First-principles data

| Formula | Case | Theory | Remark | Result |
|---|---|---|---|---|
| amorphous In-Ga-Zn oxide (In:Ga:Zn = 5:1:6) | O atom (neighbours Zn at 1.96 Å (which has 4 O), Zn at 1.98 Å (4 O), Zn at 2.03 Å (4 O), In at 2.20 Å (5 O); 2.44 Å from the defect) at an O vacancy (charge 0; the missing O was bonded to 2 In and 2 Zn; nearest metals In at 1.6 Å, In at 1.9 Å, Zn at 2.3 Å, Zn at 2.7 Å and Zn at 2.9 Å), 1 eV broadening, energy scale calibrated to ZnO's measured peak | LAK with a full core hole on r²SCAN geometries | not checked against measurements; a learned potential made the glass | peak cross-section of the O K-edge absorption (the only peak) 1.26 Mb |
| amorphous In-Ga-O with In:Ga = 1:2 | O atom (neighbours Ga at 1.86 Å (which has 4 O), Ga at 1.89 Å (4 O), In at 2.17 Å (6 O)), defect-free, melt-quenched sample 7, broadened by 1 eV, energy scale aligned to the experimental peak of ZnO | r²SCAN with a full core hole | not checked against measurements; a learned potential made the glass | peak cross-section of the O K-edge absorption (1st of 3 peaks) 1.24 Mb; peak cross-section of the O K-edge absorption (2nd of 3 peaks) 0.86 Mb; peak cross-section of the O K-edge absorption (3rd of 3 peaks) 0.94 Mb |
| amorphous In-Zn-O with In:Zn = 2:1 | O atom (of a hydroxyl; neighbours Zn at 2.12 Å (which has 4 O), In at 2.13 Å (5 O), In at 2.25 Å (6 O); H at 1.023 Å; 1.02 Å from the defect) at interstitial H (charge +1; as a hydroxyl; nearest metals In at 2.6 Å, In at 2.7 Å, In at 2.7 Å, Zn at 2.8 Å and In at 2.9 Å), broadening = 1 eV, energy calibrated to expt. ZnO peak | r²SCAN with a full core hole | not checked against measurements; a learned potential made the glass; includes a lasting rearrangement of the glass | peak cross-section of the O K-edge absorption (1st of 2 peaks) 0.91 Mb; peak cross-section of the O K-edge absorption (2nd of 2 peaks) 1.24 Mb |
| a-In–Ga–Zn–O with cation ratio In:Ga:Zn = 1:4:1 | O atom (of a hydroxyl; neighbours Ga at 1.94 Å (which has 5 O), Ga at 1.95 Å (5 O); H at 0.969 Å; 0.97 Å from the defect) at interstitial H (charge +1; as a hydroxyl; nearest metals Ga at 2.5 Å, Ga at 2.6 Å, Ga at 2.6 Å, Ga at 3.1 Å and Ga at 3.2 Å), broadening = 1 eV, energy calibrated to expt. ZnO peak | r²SCAN with half a core hole | not checked against measurements; a learned potential made the glass | peak cross-section of the O K-edge absorption (1st of 3 peaks) 0.95 Mb; peak cross-section of the O K-edge absorption (2nd of 3 peaks) 1.03 Mb; peak cross-section of the O K-edge absorption (3rd of 3 peaks) 0.89 Mb |
| amorphous Ga-Zn-O with Ga:Zn = 5:1 | O atom (of a hydroxyl; neighbours Ga at 1.89 Å (which has 4 O), Ga at 1.90 Å (4 O); H at 0.991 Å; 0.99 Å from the defect) at interstitial H (charge +1; as a hydroxyl; nearest metals Ga at 2.4 Å, Ga at 2.5 Å, Ga at 2.7 Å, Ga at 3.1 Å and Ga at 3.4 Å), broadening = 1 eV, energy calibrated to expt. ZnO peak | r²SCAN with half a core hole | not checked against measurements; a learned potential made the glass; includes a lasting rearrangement of the glass | peak cross-section of the O K-edge absorption (1st of 3 peaks) 0.81 Mb; peak cross-section of the O K-edge absorption (2nd of 3 peaks) 1.59 Mb; peak cross-section of the O K-edge absorption (3rd of 3 peaks) 0.82 Mb |
| amorphous Ga-Zn-O with Ga:Zn = 1:1 | O atom (neighbours Ga at 1.85 Å (which has 4 O), Ga at 1.86 Å (5 O), Zn at 2.00 Å (4 O); 1.65 Å from the defect) at an O vacancy (charge +2; the missing O was bonded to 2 Ga and 1 Zn; nearest metals Zn at 1.8 Å, Ga at 2.0 Å, Ga at 2.4 Å, Ga at 3.0 Å and Zn at 3.2 Å), broadening = 1 eV, energy calibrated to expt. ZnO peak | r²SCAN with a full core hole | not checked against measurements; a learned potential made the glass | peak cross-section of the O K-edge absorption (1st of 2 peaks) 1.32 Mb; peak cross-section of the O K-edge absorption (2nd of 2 peaks) 0.54 Mb |
| amorphous In-Zn-O with In:Zn = 1:5 | O atom (neighbours Zn at 2.00 Å (which has 4 O), Zn at 2.11 Å (4 O), In at 2.15 Å (6 O), In at 2.21 Å (5 O)), defect-free, melt-quenched sample 5, broadened by 1 eV, energy scale aligned to the experimental peak of ZnO | LAK with a full core hole on r²SCAN geometries | not checked against measurements; a learned potential made the glass | peak cross-section of the O K-edge absorption (1st of 2 peaks) 0.76 Mb; peak cross-section of the O K-edge absorption (2nd of 2 peaks) 1.06 Mb |
| amorphous In-Ga oxide (In:Ga = 1:1) | O atom (neighbours In at 2.09 Å (which has 5 O), In at 2.13 Å (6 O), Ga at 2.19 Å (5 O), In at 2.23 Å (6 O)), defect-free, quenched sample 2, rearranged to a lower form, 1 eV broadening, energy scale calibrated to ZnO's measured peak | LAK with a full core hole on r²SCAN geometries | not checked against measurements; a learned potential made the glass | peak cross-section of the O K-edge absorption (1st of 2 peaks) 1.08 Mb; peak cross-section of the O K-edge absorption (2nd of 2 peaks) 0.88 Mb |
| amorphous In-Ga oxide (In:Ga = 2:1) | O atom (neighbours Ga at 1.86 Å (which has 4 O), Ga at 2.08 Å (4 O), In at 2.13 Å (5 O), In at 2.47 Å (6 O); 2.46 Å from the defect) at an O vacancy (charge 0; the missing O was bonded to 1 In and 2 Ga; nearest metals In at 1.8 Å, Ga at 1.8 Å, Ga at 2.7 Å, Ga at 3.0 Å and In at 3.6 Å), 1 eV broadening, energy scale calibrated to ZnO's measured peak | r²SCAN with half a core hole | not checked against measurements; a learned potential made the glass; the structure isn't a minimum in HSE06; it may ionize in a larger cell | peak cross-section of the O K-edge absorption (1st of 4 peaks) 1.00 Mb; peak cross-section of the O K-edge absorption (2nd of 4 peaks) 0.87 Mb; peak cross-section of the O K-edge absorption (3rd of 4 peaks) 0.93 Mb; peak cross-section of the O K-edge absorption (4th of 4 peaks) 0.88 Mb |
| amorphous Ga-Zn-O with Ga:Zn = 2:1 | O atom (of a hydroxyl; neighbours Ga at 1.89 Å (which has 5 O), Zn at 1.95 Å (4 O); H at 0.968 Å; 0.97 Å from the defect) at interstitial H (charge +1; as a hydroxyl; nearest metals Zn at 2.4 Å, Ga at 2.4 Å, Ga at 2.6 Å, Zn at 2.6 Å and Ga at 2.8 Å), broadening = 1 eV, energy calibrated to expt. ZnO peak | r²SCAN with a full core hole | not checked against measurements; a learned potential made the glass; includes a lasting rearrangement of the glass | peak cross-section of the O K-edge absorption (1st of 2 peaks) 1.42 Mb; peak cross-section of the O K-edge absorption (2nd of 2 peaks) 0.57 Mb |
| a-In–Ga–Zn–O with cation ratio In:Ga:Zn = 2:1:1 | O atom (neighbours Ga at 1.92 Å (which has 3 O), In at 2.15 Å (5 O), In at 2.23 Å (6 O), In at 2.39 Å (6 O); 3.2 Å from the defect) at an O vacancy (charge 0; the missing O was bonded to 1 In, 1 Ga and 1 Zn; nearest metals Ga at 1.5 Å, In at 1.9 Å, Zn at 2.5 Å, Ga at 3.4 Å and Zn at 3.5 Å), broadening = 1 eV, energy calibrated to expt. ZnO peak | r²SCAN with a full core hole | not checked against measurements; a learned potential made the glass | peak cross-section of the O K-edge absorption (1st of 3 peaks) 0.84 Mb; peak cross-section of the O K-edge absorption (2nd of 3 peaks) 1.14 Mb; peak cross-section of the O K-edge absorption (3rd of 3 peaks) 0.34 Mb |
| a-InGaZnO4 obtained at a quenching rate of 3 K ps⁻¹ | O atom (neighbours Ga at 1.83 Å (which has 4 O), Zn at 2.11 Å (5 O), In at 2.24 Å (6 O), In at 2.33 Å (6 O)), defect-free, melt-quenched sample 6, broadened by 1 eV, energy scale aligned to the experimental peak of ZnO | r²SCAN with half a core hole | not checked against measurements; a learned potential made the glass | peak cross-section of the O K-edge absorption (1st of 3 peaks) 1.18 Mb; peak cross-section of the O K-edge absorption (2nd of 3 peaks) 1.15 Mb; peak cross-section of the O K-edge absorption (3rd of 3 peaks) 0.36 Mb |
| amorphous In-Ga-Zn oxide (In:Ga:Zn = 1:3:6) | O atom (neighbours Ga at 1.83 Å (which has 4 O), Ga at 1.84 Å (4 O), Zn at 1.99 Å (4 O)), defect-free, quenched sample 7, 1 eV broadening, energy scale calibrated to ZnO's measured peak | r²SCAN with a full core hole | not checked against measurements; a learned potential made the glass | peak cross-section of the O K-edge absorption (1st of 2 peaks) 1.30 Mb; peak cross-section of the O K-edge absorption (2nd of 2 peaks) 0.93 Mb |
| a-In–Ga–Zn–O with cation ratio In:Ga:Zn = 1:1:2 | O atom (neighbours Zn at 1.83 Å (which has 3 O), Ga at 1.86 Å (4 O), Ga at 1.91 Å (4 O); 3.4 Å from the defect) at an O vacancy (charge +2; the missing O was bonded to 2 In and 2 Zn; nearest metals Zn at 1.8 Å, In at 2.3 Å, In at 2.3 Å, Zn at 2.8 Å and Ga at 3.3 Å), broadening = 1 eV, energy calibrated to expt. ZnO peak | r²SCAN with half a core hole | not checked against measurements; a learned potential made the glass | peak cross-section of the O K-edge absorption (1st of 2 peaks) 1.17 Mb; peak cross-section of the O K-edge absorption (2nd of 2 peaks) 1.42 Mb |
| amorphous In2O3 | O atom (neighbours In at 2.17 Å (which has 6 O), In at 2.18 Å (6 O), In at 2.29 Å (6 O), In at 2.37 Å (6 O)), defect-free, melt-quenched sample 5, broadened by 1 eV, energy scale aligned to the experimental peak of ZnO | r²SCAN with half a core hole | not checked against measurements; a learned potential made the glass | peak cross-section of the O K-edge absorption (1st of 2 peaks) 1.08 Mb; peak cross-section of the O K-edge absorption (2nd of 2 peaks) 1.08 Mb |
| amorphous In-Ga-Zn oxide (In:Ga:Zn = 3:1:2) | mean spectrum of 8 random O atoms, defect-free, quenched sample 6, 1 eV broadening, energy scale calibrated to ZnO's measured peak | r²SCAN with half a core hole | not checked against measurements; a learned potential made the glass | peak cross-section of the O K-edge absorption (the only peak) 1.02 Mb |
| a-In–Ga–Zn–O with cation ratio In:Ga:Zn = 1:1:4 | O atom (neighbours Zn at 1.95 Å (which has 4 O), Zn at 1.98 Å (4 O), Zn at 1.98 Å (4 O), Zn at 1.99 Å (4 O)), quenched sample #2, defects: none, rearranged to lower energy, broadening: 1 eV, energy calibration: measured ZnO peak | r²SCAN with a full core hole | not checked against measurements; a learned potential made the glass | peak cross-section of the O K-edge absorption (1st of 4 peaks) 1.15 Mb; peak cross-section of the O K-edge absorption (2nd of 4 peaks) 0.93 Mb; peak cross-section of the O K-edge absorption (3rd of 4 peaks) 0.41 Mb; peak cross-section of the O K-edge absorption (4th of 4 peaks) 0.48 Mb |
| amorphous In-Zn-O with In:Zn = 1:2 | O atom (neighbours In at 2.09 Å (which has 5 O), In at 2.13 Å (6 O), In at 2.27 Å (6 O), Zn at 2.30 Å (5 O)), defect-free, melt-quenched sample 2, broadened by 1 eV, energy scale aligned to the experimental peak of ZnO | r²SCAN with a full core hole | not checked against measurements; a learned potential made the glass | peak cross-section of the O K-edge absorption (1st of 3 peaks) 1.16 Mb; peak cross-section of the O K-edge absorption (2nd of 3 peaks) 0.67 Mb; peak cross-section of the O K-edge absorption (3rd of 3 peaks) 0.61 Mb |
| a-In–Ga–Zn–O with cation ratio In:Ga:Zn = 5:1:3 | O atom (neighbours Ga at 1.85 Å (which has 4 O), In at 2.15 Å (6 O), In at 2.20 Å (5 O)), defect-free, melt-quenched sample 5, broadened by 1 eV, energy scale aligned to the experimental peak of ZnO | r²SCAN with half a core hole | not checked against measurements; a learned potential made the glass | peak cross-section of the O K-edge absorption (1st of 2 peaks) 0.83 Mb; peak cross-section of the O K-edge absorption (2nd of 2 peaks) 1.10 Mb |
| a-In–Ga–Zn–O with cation ratio In:Ga:Zn = 1:2:1 | mean spectrum of 8 random O atoms, defect-free, melt-quenched sample 7, broadened by 1 eV, energy scale aligned to the experimental peak of ZnO | r²SCAN with half a core hole | not checked against measurements; a learned potential made the glass | peak cross-section of the O K-edge absorption (the only peak) 1.11 Mb |
| a-In–Ga–Zn–O with cation ratio In:Ga:Zn = 3:2:1 | O atom (neighbours Ga at 1.89 Å (which has 4 O), In at 2.22 Å (6 O), Zn at 2.25 Å (5 O), In at 2.46 Å (6 O), In at 2.54 Å (4 O); 3.01 Å from the defect) at an O vacancy (charge 0; the missing O was bonded to 1 In, 1 Ga and 1 Zn; nearest metals In at 1.8 Å, Ga at 2.5 Å, Zn at 2.6 Å, Zn at 2.7 Å and In at 3.3 Å), broadening = 1 eV, energy calibrated to expt. ZnO peak | r²SCAN with a full core hole | not checked against measurements; a learned potential made the glass; it may ionize in a larger cell | peak cross-section of the O K-edge absorption (1st of 4 peaks) 0.80 Mb; peak cross-section of the O K-edge absorption (2nd of 4 peaks) 0.88 Mb; peak cross-section of the O K-edge absorption (3rd of 4 peaks) 0.80 Mb; peak cross-section of the O K-edge absorption (4th of 4 peaks) 0.55 Mb |
| amorphous Ga-Zn-O with Ga:Zn = 1:5 | O atom (neighbours Ga at 1.79 Å (which has 4 O), Zn at 1.92 Å (3 O), Zn at 1.93 Å (4 O); 2.71 Å from the defect) at an O vacancy (charge 0; the missing O was bonded to 1 Ga and 2 Zn; nearest metals Ga at 1.6 Å, Zn at 1.6 Å, Zn at 1.7 Å, Zn at 3.2 Å and Ga at 3.3 Å), broadening = 1 eV, energy calibrated to expt. ZnO peak | r²SCAN with half a core hole | not checked against measurements; a learned potential made the glass | peak cross-section of the O K-edge absorption (1st of 2 peaks) 1.30 Mb; peak cross-section of the O K-edge absorption (2nd of 2 peaks) 0.67 Mb |
| amorphous Ga2O3 | O atom (neighbours Ga at 1.81 Å (which has 4 O), Ga at 1.83 Å (4 O)), defect-free, melt-quenched sample 5, broadened by 1 eV, energy scale aligned to the experimental peak of ZnO | r²SCAN with a full core hole | not checked against measurements; a learned potential made the glass | peak cross-section of the O K-edge absorption (1st of 4 peaks) 1.33 Mb; peak cross-section of the O K-edge absorption (2nd of 4 peaks) 0.81 Mb; peak cross-section of the O K-edge absorption (3rd of 4 peaks) 0.65 Mb; peak cross-section of the O K-edge absorption (4th of 4 peaks) 0.40 Mb |
| amorphous In-Zn-O with In:Zn = 5:1 | O atom (of a hydroxyl; neighbours In at 2.23 Å (which has 5 O), In at 2.23 Å (5 O), In at 2.27 Å (6 O); H at 0.988 Å; 0.99 Å from the defect) at interstitial H (charge +1; as a hydroxyl; nearest metals In at 2.6 Å, In at 2.8 Å, In at 2.9 Å, In at 2.9 Å and In at 3.1 Å), broadening = 1 eV, energy calibrated to expt. ZnO peak | LAK with a full core hole on r²SCAN geometries | not checked against measurements; a learned potential made the glass | peak cross-section of the O K-edge absorption (1st of 3 peaks) 0.95 Mb; peak cross-section of the O K-edge absorption (2nd of 3 peaks) 1.25 Mb; peak cross-section of the O K-edge absorption (3rd of 3 peaks) 0.43 Mb |
| amorphous In-Zn oxide (In:Zn = 1:3) | O atom (neighbours Zn at 1.89 Å (which has 3 O), Zn at 1.95 Å (4 O), Zn at 1.97 Å (5 O), In at 2.14 Å (5 O); 2.17 Å from the defect) at an O vacancy (charge 0; the missing O was bonded to 1 In and 3 Zn; nearest metals In at 1.7 Å, Zn at 1.8 Å, Zn at 2.1 Å, Zn at 2.5 Å and In at 3.3 Å), 1 eV broadening, energy scale calibrated to ZnO's measured peak | LAK with a full core hole on r²SCAN geometries | not checked against measurements; a learned potential made the glass; it may ionize in a larger cell | peak cross-section of the O K-edge absorption (1st of 3 peaks) 0.76 Mb; peak cross-section of the O K-edge absorption (2nd of 3 peaks) 0.60 Mb; peak cross-section of the O K-edge absorption (3rd of 3 peaks) 0.67 Mb |
| a-In–Ga–Zn–O with cation ratio In:Ga:Zn = 3:1:1 | O atom (neighbours Zn at 1.84 Å (which has 3 O), Zn at 1.89 Å (4 O), In at 2.07 Å (5 O); 2.65 Å from the defect) at an O vacancy (charge 0; the missing O was bonded to 3 In and 1 Zn; nearest metals In at 1.8 Å, In at 2.1 Å, Zn at 2.4 Å, In at 2.4 Å and Ga at 2.9 Å), broadening = 1 eV, energy calibrated to expt. ZnO peak | LAK with a full core hole on r²SCAN geometries | not checked against measurements; a learned potential made the glass | peak cross-section of the O K-edge absorption (1st of 3 peaks) 0.94 Mb; peak cross-section of the O K-edge absorption (2nd of 3 peaks) 0.97 Mb; peak cross-section of the O K-edge absorption (3rd of 3 peaks) 0.59 Mb |
| amorphous In-Ga-O with In:Ga = 3:1 | O atom (neighbours In at 2.14 Å (which has 4 O), In at 2.15 Å (5 O), In at 2.29 Å (5 O), In at 2.37 Å (6 O)), defect-free, melt-quenched sample 6, broadened by 1 eV, energy scale aligned to the experimental peak of ZnO | r²SCAN with half a core hole | not checked against measurements; a learned potential made the glass | peak cross-section of the O K-edge absorption (1st of 3 peaks) 1.68 Mb; peak cross-section of the O K-edge absorption (2nd of 3 peaks) 0.79 Mb; peak cross-section of the O K-edge absorption (3rd of 3 peaks) 0.63 Mb |
| amorphous In-Ga-O with In:Ga = 1:5 | O atom (neighbours Ga at 1.89 Å (which has 5 O), Ga at 1.95 Å (6 O), Ga at 2.02 Å (5 O)), defect-free, melt-quenched sample 8, broadened by 1 eV, energy scale aligned to the experimental peak of ZnO | r²SCAN with half a core hole | not checked against measurements; a learned potential made the glass | peak cross-section of the O K-edge absorption (1st of 5 peaks) 1.20 Mb; peak cross-section of the O K-edge absorption (2nd of 5 peaks) 0.87 Mb; peak cross-section of the O K-edge absorption (3rd of 5 peaks) 0.91 Mb; peak cross-section of the O K-edge absorption (4th of 5 peaks) 0.78 Mb; peak cross-section of the O K-edge absorption (5th of 5 peaks) 0.63 Mb |
| a-In–Ga–Zn–O with cation ratio In:Ga:Zn = 2:3:1 | O atom (neighbours Ga at 1.84 Å (which has 4 O), Ga at 2.03 Å (5 O), Ga at 2.16 Å (5 O), In at 2.25 Å (6 O)), defect-free, melt-quenched sample 1, broadened by 1 eV, energy scale aligned to the experimental peak of ZnO | LAK with a full core hole on r²SCAN geometries | not checked against measurements; a learned potential made the glass | peak cross-section of the O K-edge absorption (1st of 3 peaks) 1.45 Mb; peak cross-section of the O K-edge absorption (2nd of 3 peaks) 0.85 Mb; peak cross-section of the O K-edge absorption (3rd of 3 peaks) 0.64 Mb |